First-principles data

The reaction RuCpEt(CO)2 → Ru(C5H5)Et(CO)* + CO (RuCpEt(CO)2 = dicarbonyl(cyclopentadienyl)(ethyl)ruthenium) at a full inhibitor layer of acetic acid (bound by AcOH + OH* → C2H3O2* + H2O; 3.4 per nm²) on non-crystalline SiO2 with 4.1 surface OH groups per square nanometer (surface cell area 1.45 nm², p = 10 Pa) was studied in transition-state theory on optB88-vdW//r2SCAN+rVV10 (remark: not checked against measurements; an unconfirmed saddle; one patch of a glass that a learned potential made; the slab has a lower form; with estimated vibrations), where its activation energy of the reaction from the adsorbed state, from the local Arrhenius slope at 250 °C equals 2.21 eV, its decadic logarithm of the rate coefficient in s⁻¹ for reaction out of the adsorbed state at 250 °C equals -8.2, its lg(k_rev/s⁻¹), T = 250 °C equals 10.7 and its log10 of the probability of reaction per gas-surface collision at 250 °C equals -18.2.